Computed values

* Nb3CN2 (P-62m, hexagonal): DFT (PBEsol) bulk modulus 320 GPa
* Nb3Cu2AuZn6 (Cmmm): DFT (PBEsol) bulk modulus 150 GPa
* AlPt2Sr (R-3m, rhombohedral): DFT (PBEsol) bulk modulus 73 GPa
* Al2GaScN4 (Cm, monoclinic): DFT (r2SCAN) bulk modulus 185 GPa
* Rh2ZnAl (P4/mmm): PET-MAD-S 1.6 (machine-learned potential) bulk modulus 181 GPa
* CrPbF6 (R-3m, rhombohedral): DFT (PBEsol) bulk modulus 67 GPa
* Sr2Ca2I3Br5 (Cm): rVV10 bulk modulus 15 GPa
* PbSn3 (Pm-3m, cubic): LAK bulk modulus 36 GPa
* Mg2Cd2S3Te (R3m, rhombohedral): PET-OMAD-S+D3(BJ) (machine-learned potential) bulk modulus 54 GPa
* CuCdCa4O6 (C2/m, monoclinic): hybrid DFT (HSE06) bulk modulus 110 GPa
* Cs3NaSe (Pm-3m): PET-MAD-S 1.6 (machine-learned potential) bulk modulus 7 GPa
* RbScTe2 (P63/mmc): DFT (PBEsol) bulk modulus 32 GPa
* GaPt2CaSr (Imm2, orthorhombic): hybrid DFT (HSE06) bulk modulus 73 GPa
* RbLi2As (R-3m): DFT (PBEsol) bulk modulus 21 GPa
* ZnRhTi (C2/c, monoclinic): PET-OMat-S (machine-learned potential) bulk modulus 150 GPa
* NaHSe (P21/m): PET-OMat-S (machine-learned potential) bulk modulus 17 GPa
* Zr3HfO8 (P1, triclinic): DFT (PBEsol) bulk modulus 186 GPa
* Zn4YCa (F-43m, cubic): DFT (PBEsol) bulk modulus 67 GPa
* GaAuCaBa (R3m, rhombohedral): DFT (PBEsol) bulk modulus 21 GPa
* Sn3Mg8Ge (Pm-3m, cubic): DFT (PBEsol) bulk modulus 46 GPa
* SnCdRhRu (F-43m, cubic): PET-OMat-S (machine-learned potential) bulk modulus 156 GPa
* Cu3Pt2 (R-3m, rhombohedral): SevenNet-l3i5 (machine-learned potential) bulk modulus 188 GPa
* Hg2Pb4Se5Te (P-3m1, trigonal): DFT (PBEsol) bulk modulus 57 GPa
* WPt (Pmma): PET-OMAD-S (machine-learned potential) bulk modulus 307 GPa
* ThOHF (R-3m): HSE06+D3(BJ) bulk modulus 70 GPa
* Au2InGaO4 (P-6m2): PET-MAD-S 1.6 (machine-learned potential) bulk modulus 149 GPa
* La4SrBa2O9 (R3, rhombohedral): MACE-MPA-0 (machine-learned potential) bulk modulus 86 GPa
* AlTi4C2Se (P-6m2, hexagonal): SevenNet-l3i5 (machine-learned potential) bulk modulus 136 GPa
* Ga5AsSb4 (Cm, monoclinic): PET-MAD-S 1.6+D3(BJ) (machine-learned potential) bulk modulus 54 GPa
* NiIrMnNb (Pmmm, orthorhombic): MACE-MPA-0 (machine-learned potential) bulk modulus 208 GPa
* AuAg3Cs6I2 (I4mm, tetragonal): MACE-MPA-0+D3(BJ) (machine-learned potential) bulk modulus 11 GPa
* AgCu4Sr (R3m, rhombohedral): DFT (PBEsol) bulk modulus 76 GPa